We ran r2SCAN+rVV10//rev-vdW-DF2 on the decomposition of adsorbed Mo(N(CH₃)₂)4 to adsorbed Mo(CH₃NCH₂)(N(CH₃)₂)3 and adsorbed H on molybdenum (110) precovered with 14.3 zinc atoms per square nanometer (1.75 nm² cell) (remark: the same calculation in rev-vdW-DF2 missed its lab check on clean surfaces' barriers; the barrier may be too high, as the path starts above the reactants' lowest state) and found that its activation energy from the adsorbed reactant is 1.05 eV and its apparent activation barrier, referenced to the gas-phase reactant is -0.07 eV.

When the decomposition of surface-bound Rh acetylacetonate, Rh(acac)* → Rh(CH₃C(O)CHC(CH₂)O)* + H*, on Rh(100) (acac: acetylacetonate) is calculated with optB88-vdW//rev-vdW-DF2 (remark: the same calculation in rev-vdW-DF2 missed its lab check), the activation energy from the adsorbed reactant is 0.32 eV.

We ran rev-vdW-DF2 on the reaction Ni(dmap)2* → Ni(CH3N(CH3)CH2C(CH3)O)(dmap)* + H* on Al/Ni-terminated NiAl(110) precovered with 11.0 H per nm² (1.64 nm² cell, dmap: 1-dimethylamino-2-propoxide) (remark: this method missed its lab check on clean surfaces' barriers; the saddle has no imaginary mode on a rigid slab) and found that its activation energy from the adsorbed reactant is 1.62 eV and its ΔΔE_TS (covered − clean, each vs. gas phase) is 0.37 eV.

We ran RPBE//rev-vdW-DF2 on the reaction Ru(CH2CHCHCH2)(PhEt)* → Ru(CH2CHCHCH2)* + PhEt* on Ru(0001) precovered with 7.5 NH per nm² (1.59 nm² cell, PhEt: ethylbenzene) (remark: an adsorbate's ring lies on the surface, and has nearly left its metal; the layer has a lower arrangement that the search missed; the saddle has no imaginary mode on a rigid slab; the reactant is unbound in this method, so this means little; the top lies below the separated reactants or products) and found that its activation energy from the adsorbed reactant is -0.06 eV.

We ran rev-vdW-DF2 on the reaction cyclo[CH2CH2CH2CHCH]* → cyclo[CH2CH2CHCHCH]* + H* on Al/Ru-terminated RuAl(110) (remark: this method missed its lab check) and found that its activation energy from the adsorbed reactant is 0.32 eV and its apparent activation barrier, referenced to the gas-phase reactant is -1.09 eV.

We ran optB88-vdW//rev-vdW-DF2 on CH₃OH* → CH₂OH* + H* on Ir(111) precovered with 3.9 CO/nm² (1.03 nm² cell) (remark: the same calculation in rev-vdW-DF2 missed its lab check on clean surfaces' barriers) and found that its activation energy from the adsorbed reactant is 0.98 eV, its reverse activation barrier from the separately adsorbed products is 0.94 eV and its ΔΔE_TS (covered − clean, each vs. gas phase) is 0.27 eV.

We ran rev-vdW-DF2 on the reaction AlCl3* → AlCl2* + Cl* on Al-terminated θ-CuAl2(001) precovered with 2.2 acac per nm² (1.83 nm² cell, acac: acetylacetonate) (remark: this method missed its lab check on clean surfaces' barriers; the surface itself rearranges; the layer rearranges into a lower form than its reference; the saddle has no imaginary mode on a rigid slab; counts from the reactant's rearranged layer; the top may be too high, as its layer is in a higher form than the reactant's) and found that its activation energy from the adsorbed reactant is 0.43 eV.